First-principles data

formula	case	theory	remark	log10 of the uptake rate on TiN(100) over that on Si3N4 (250 °C)	log10 of the uptake rate on TiN(100) over that on Si3N4 (350 °C)
clean TiN(100) vs. amorphous Si<sub>3</sub>N<sub>4</sub> (4.3 NH<sub>2</sub>/nm², 4.3 NH/nm²)	initial uptake of (1-ethyl-1,4-cyclohexadiene)(ethylbenzene)ruthenium after the inhibitor trimethoxy(propyl)silane (100 Pa; a layer with a one-molecule gap in each cell wherever it stays), precursor at 10 Pa	transition-state theory on r²SCAN+rVV10 (no better than guessing on published processes)	this method missed its lab check on sticking probabilities; first steps on ideal surfaces, not a film's selectivity; one patch of a glass that a learned potential made; the slab has a lower form; this approach missed its lab check on selectivity	7.9	6.2